Computed values

optB88-vdW gives ScGaN2 (R-3m) (-0.5% biaxial strain in the (10-10) plane) an E_strained − E_unstrained of 0.622 meV per atom and a mean in-plane stress σ∥ (positive = tensile) of -1.908 GPa.
DFT (r2SCAN) predicts that AuAg2CuIn12 (Pmm2) (-0.8% biaxial strain in the (100) plane) (remark: doubtful) has an E_strained − E_unstrained of 0.716 meV per atom.
SevenNet-0 (machine-learned potential) gives In2Ga3Al3N8 (Cm) (+1.5% uniaxial strain along [001]) an E_strained − E_unstrained of 1.985 meV per atom and a uniaxial stress σ (positive in tension) of 3.463 GPa.
MACE-MPA-0 (machine-learned potential) predicts that CuPt-ordered Ga2PAs (+2% biaxial strain in the (0001) plane, other dimensions held) has an E_strained − E_unstrained of 9.569 meV per atom and a mean in-plane stress σ∥ (positive = tensile) of 3.279 GPa.
MACE-MPA-0 (machine-learned potential) predicts that HgZnSiSe2S2 (P-4) (-1.5% biaxial strain in the (110) plane) has an E_strained − E_unstrained of 2.510 meV per atom and a mean in-plane stress σ∥ (positive = tensile) of -1.106 GPa.
PBE+D3(BJ) predicts that niobium oxide diiodide (C2, no. 5) (-3% uniaxial strain along [001], other dimensions held) has an E_strained − E_unstrained of 7.527 meV per atom and a uniaxial stress σ (positive in tension) of -3.108 GPa.
r²SCAN+rVV10 gives Sc2GeSiO7 (Cm, no. 8) (+1.6% biaxial strain in the (001) plane) an E_strained − E_unstrained of 3.847 meV per atom and a mean in-plane stress σ∥ (positive = tensile) of 3.243 GPa.
PET-MAD-S 1.6 (machine-learned potential) predicts that WMoGeSi3 (Cm, no. 8) (+3% biaxial strain in the (001) plane) has an E_strained − E_unstrained of 31.62 meV per atom and a mean in-plane stress σ∥ (positive = tensile) of 11.79 GPa.
PET-MAD-S 1.6 (machine-learned potential) predicts that a sheet of ScGe2SbS5 (-1% biaxial strain in its plane) has an E_strained − E_unstrained of 1.418 meV per atom and a mean in-plane 2D stress (positive = tensile) of -1.639 N/m.
PET-OMAD-S (machine-learned potential) gives TaNbW2Mo2 (Amm2, no. 38) (+1% uniaxial strain along [010]) an E_strained − E_unstrained of 1.001 meV per atom and a uniaxial stress σ (positive in tension) of 2.049 GPa.
PET-OMat-S (machine-learned potential) predicts that Fe2CoNiB4 (Pm) (+2.4% shear strain between [100] and [010]) has an E_strained − E_unstrained of 2.698 meV per atom and a shear stress component of 4.506 GPa.
PET-OMAD-S (machine-learned potential) predicts that delafossite silver indium oxide (-1.2% biaxial strain in the (10-10) plane) has an E_strained − E_unstrained of 3.345 meV per atom and a mean in-plane stress σ∥ (positive = tensile) of -3.093 GPa.